## amorphous InGaZnO4, O atom (bonded to 2 In and 1 Zn at 1.94 to 2.17 Å), defect-free, quenched sample 1
r2SCAN with semicore states results
remark: such values missed their lab check; a learned potential made the glass
¹⁷O quadrupole coupling constant (C_Q): 4.59 MHz

## silanol-terminated alpha-quartz SiO2 (0001) surface, 9.7 OH nm⁻², all geminal, etch step (*O)2Si(OH)2 + FNO(g) → (*O)2SiF(OH) + OH(NO)(g) (FNO replacing OH), 1.44 nm² surface cell
ωB97M-V//r2SCAN+rVV10 results
remark: r2SCAN+rVV10 missed its lab check on barriers; a lower path may exist
activation barrier relative to the adsorbed state: 0.71 eV
apparent activation barrier relative to the separated reactants: 0.43 eV
transition-state energy relative to the adsorbed products: 1.01 eV
overall activation energy with desorption included, taken as the largest climb from any state to a later one: 0.71 eV